DFT results

According to r2SCAN+rVV10, orthorhombic NaRh2As2 in Pnma, no. 62 has a formation energy from the elements of -0.58 eV atom⁻¹. At the r2SCAN meta-GGA level, tetragonal Cs3SbS4 in P-42_1c, no. 114 shows a formation energy from the elements of -1.08 eV atom⁻¹. According to r2SCAN meta-GGA, cubic Mn7O8 in Fm-3m, no. 225 has a formation energy from the elements of -1.93 eV atom⁻¹. According to HSE06 hybrid DFT, CdBeBr4 in P-42c has a formation energy from the elements of -1.07 eV atom⁻¹.